Simulation summary

Q: What does HSE06 on r2SCAN+rVV10 geometries give for a free-standing (010) film of 6 cation layers cut from monoclinic (P21/c) HfO2 (with 1 NH3 taken up on each face per 26 Å² cell) (remark: not checked against measurements)?
A: The surface energy (mean of both faces, relative to the crystal and free NH3 at 0 K) is 1.0 J/m2, the energy relative to the bulk monoclinic (P21/c) phase and free NH3 at 0 K is 280.5 meV per cation and the energy change from the bare film (per NH3 taken up, negative if favorable) is -0.670 eV.

Task: estimate the PBEsol on r2SCAN+rVV10 geometries result for an isolated slab with 12 metal-atom layers built from bulk P21/c ZrO₂ in the (011) orientation (clean slab) (remark: not checked against measurements).
Answer: surface energy (mean of both faces) 1.5 J/m2, energy relative to the bulk monoclinic (P21/c) phase 294.1 meV per cation and magnitude of the difference between its faces' vacuum levels 0.00 eV

Q: What does r2SCAN on r2SCAN+rVV10 geometries give for an isolated slab with 12 metal-atom layers built from bulk P21/c Hf₀.₅Zr₀.₅O₂ in the (110) orientation (alternating Hf/Zr atomic layers, clean surfaces) (remark: not checked against measurements)?
A: The surface energy (mean of both faces) is 1.6 J/m2, the energy relative to the bulk monoclinic (P21/c) phase is 313.9 meV per cation, the energy of the crystal that it was cut from relative to the bulk monoclinic (P21/c) phase is 0.3 meV per cation and the magnitude of the difference between its faces' vacuum levels is 0.11 eV.